According to r2SCAN, V2AlC (space group #194) (MAX phase, uniaxial tension along [0001], all other stress components relaxed) has a [2-1-10] lateral strain at a longitudinal tensile strain of 1% of -0.2 %, a [2-1-10] lateral strain at a longitudinal tensile strain of 2.5% of -0.5 %, a [2-1-10] lateral strain at a longitudinal tensile strain of 5% of -1.0 %, a [2-1-10] lateral strain at a longitudinal tensile strain of 7.5% of -1.3 %, a [2-1-10] lateral strain at a longitudinal tensile strain of 10% of -1.6 % and a [2-1-10] lateral strain at a longitudinal tensile strain of 12.5% of -1.8 %. According to r2SCAN, a periodically ordered alloy containing 1 Cd_W per 16 W lattice sites in W (space group #229) (W15Cd (Pm-3m), neutral cell, [100] uniaxial tension with lateral and shear stresses relaxed) has a strain perpendicular to both the pulling direction and [010] at 1% axial extension of -0.3 %, a strain perpendicular to both the pulling direction and [010] at 2.5% axial extension of -0.7 %, a strain perpendicular to both the pulling direction and [010] at 5% axial extension of -1.4 %, a strain perpendicular to both the pulling direction and [010] at 7.5% axial extension of -2.2 %, a strain perpendicular to both the pulling direction and [010] at 10% axial extension of -3.1 % and a strain perpendicular to both the pulling direction and [010] at 12.5% axial extension of -4.0 %. At the r2SCAN level, Al3Sc (space group #221) (L12 structure, tension along [100] at a constant negative pressure of −2 GPa, other stresses relaxed, stress and strain taken relative to the hydrostatic state) shows a strain perpendicular to both the pulling direction and [010] at 1% axial extension of -0.1 %, a strain perpendicular to both the pulling direction and [010] at 2.5% axial extension of -0.3 %, a strain perpendicular to both the pulling direction and [010] at 5% axial extension of -0.6 %, a strain perpendicular to both the pulling direction and [010] at 7.5% axial extension of -0.9 % and a strain perpendicular to both the pulling direction and [010] at 10% axial extension of -1.2 %. At the r2SCAN level, ZrN (space group Fm-3m) (in tension along [110], other stresses relaxed) shows a strain perpendicular to both the pulling direction and [001] at 15% axial extension of -4.0 %, a strain perpendicular to both the pulling direction and [001] at 17.5% axial extension of -4.4 % and a strain perpendicular to both the pulling direction and [001] at 20% axial extension of -4.8 %. According to r2SCAN, CuI (space group #216) (under uniaxial tension along [110], all other stress components relaxed) has a strain perpendicular to both the pulling direction and [001] at 15% axial extension of 1.8 %. According to r2SCAN, a periodically ordered alloy containing 1 B_Ga per 8 Ga lattice sites in GaAs (space group #216) (electrically neutral F-43m cell of Ga7BAs8, tensile test along [111], fully relaxed apart from the imposed strain) (remark: the structure may change to another form before the highest stress) has a strain perpendicular to both the pulling direction and [1-10] at 10% axial extension of -1.2 %, a strain perpendicular to both the pulling direction and [1-10] at 12.5% axial extension of -1.4 %, a strain perpendicular to both the pulling direction and [1-10] at 13.8% axial extension of -1.4 %, a strain perpendicular to both the pulling direction and [1-10] at 15% axial extension of -1.5 %, a strain perpendicular to both the pulling direction and [1-10] at 17.5% axial extension of -1.5 % and a strain perpendicular to both the pulling direction and [1-10] at 20% axial extension of -1.5 %. According to r2SCAN, TiAl3 (space group #139) (D022 structure, [110] tensile loading, all other stress components relaxed to zero) (remark: run without spin, though a magnetic state lies lower at the highest stress) has a strain perpendicular to both the pulling direction and [001] at 15% axial extension of -0.2 %, a strain perpendicular to both the pulling direction and [001] at 17.5% axial extension of -0.2 % and a strain perpendicular to both the pulling direction and [001] at 20% axial extension of -0.2 %. At the r2SCAN level, PtAl2 (space group #225) (C1 (fluorite) structure, fully relaxed tensile deformation in the [211] direction) (remark: past the first instability in r2SCAN) shows a strain perpendicular to both the pulling direction and [01-1] at 7.5% axial extension of -0.1 %, a strain perpendicular to both the pulling direction and [01-1] at 8.1% axial extension of 0.2 %, a strain perpendicular to both the pulling direction and [01-1] at 8.8% axial extension of 1.0 % and a strain perpendicular to both the pulling direction and [01-1] at 10% axial extension of 4.6 %. According to r2SCAN, NbAl3 (space group #139) (D022 structure, [001] tensile loading, all other stress components relaxed to zero) has a strain perpendicular to both the pulling direction and [100] at 1% axial extension of -0.1 %, a strain perpendicular to both the pulling direction and [100] at 2.5% axial extension of -0.3 %, a strain perpendicular to both the pulling direction and [100] at 5% axial extension of -0.5 %, a strain perpendicular to both the pulling direction and [100] at 7.5% axial extension of -0.7 %, a strain perpendicular to both the pulling direction and [100] at 10% axial extension of -0.9 % and a strain perpendicular to both the pulling direction and [100] at 12.5% axial extension of -1.0 %. According to r2SCAN, a periodically ordered alloy containing 1 Y_Ru per 16 Ru lattice sites in Ru (space group #194) (electrically neutral P-6m2 cell of Ru15Y, tensile test along [0001], fully relaxed apart from the imposed strain) (remark: run without spin, though a magnetic state lies lower at the highest stress) has a [2-1-10] lateral strain at a longitudinal tensile strain of 15% of -2.8 %, a [2-1-10] lateral strain at a longitudinal tensile strain of 17.5% of -3.2 % and a [2-1-10] lateral strain at a longitudinal tensile strain of 20% of -3.6 %. At the r2SCAN level, Mo3Al (space group Pm-3n) (Cr3Si-type structure, in tension along [100], other stresses relaxed) (remark: past the first instability in r2SCAN) shows a [010] lateral strain at a longitudinal tensile strain of 20% of -3.2 %, a [010] lateral strain at a longitudinal tensile strain of 22.5% of -3.6 %, a [010] lateral strain at a longitudinal tensile strain of 25% of -3.9 %, a [010] lateral strain at a longitudinal tensile strain of 27.5% of -4.1 %, a [010] lateral strain at a longitudinal tensile strain of 30% of -4.4 % and a [010] lateral strain at a longitudinal tensile strain of 32.5% of -4.7 %. According to r2SCAN, SnO2 (space group #136) (rutile-type structure, uniaxial tension along [001], other stresses relaxed) has a strain perpendicular to both the pulling direction and [100] at 1% axial extension of -0.3 %, a strain perpendicular to both the pulling direction and [100] at 2.5% axial extension of -0.9 %, a strain perpendicular to both the pulling direction and [100] at 5% axial extension of -1.7 %, a strain perpendicular to both the pulling direction and [100] at 7.5% axial extension of -2.5 %, a strain perpendicular to both the pulling direction and [100] at 10% axial extension of -3.2 % and a strain perpendicular to both the pulling direction and [100] at 12.5% axial extension of -4.0 %. At the r2SCAN level, a periodically ordered alloy containing 1 Rh_Cu per 16 Cu lattice sites in Cu (space group #225) (Cu15Rh (neutral, Im-3m), loaded in tension along [110] with the transverse and shear stresses relaxed) shows a strain perpendicular to both the pulling direction and [001] at 10% axial extension of 2.8 %. At the r2SCAN level, PtSi (space group #62) (MnP-type, b < a < c, uniaxial tension along [001], all other stress components relaxed) (remark: in r2SCAN the structure is unstable, or nearly so, even before it's strained) shows a strain perpendicular to both the pulling direction and [100] at 12.5% axial extension of -4.4 % and a strain perpendicular to both the pulling direction and [100] at 13.1% axial extension of -4.5 %. According to r2SCAN, a periodically ordered alloy containing 1 Ge_Ga per 8 Ga lattice sites in GaN (space group #186) (wurtzite-type, uncharged Ga7GeN8 cell in space group P3m1, [0001] tensile loading with all other stresses relaxed to zero) (remark: run without spin, though a magnetic state lies lower at the highest stress) has a strain perpendicular to both the pulling direction and [2-1-10] at 1% axial extension of -0.2 %, a strain perpendicular to both the pulling direction and [2-1-10] at 2.5% axial extension of -0.6 %, a strain perpendicular to both the pulling direction and [2-1-10] at 5% axial extension of -1.1 %, a strain perpendicular to both the pulling direction and [2-1-10] at 7.5% axial extension of -1.5 %, a strain perpendicular to both the pulling direction and [2-1-10] at 10% axial extension of -1.8 % and a strain perpendicular to both the pulling direction and [2-1-10] at 11.2% axial extension of -1.9 %. According to r2SCAN, RuAl (space group #221) (under uniaxial tension along [210], all other stress components relaxed) (remark: past the first instability in r2SCAN) has a strain perpendicular to both the pulling direction and [001] at 17.5% axial extension of -3.7 %, a strain perpendicular to both the pulling direction and [001] at 19.1% axial extension of -4.0 %, a strain perpendicular to both the pulling direction and [001] at 19.7% axial extension of -4.2 %, a strain perpendicular to both the pulling direction and [001] at 20% axial extension of -4.3 %, a strain perpendicular to both the pulling direction and [001] at 20.6% axial extension of -4.4 % and a strain perpendicular to both the pulling direction and [001] at 21.2% axial extension of -4.4 %.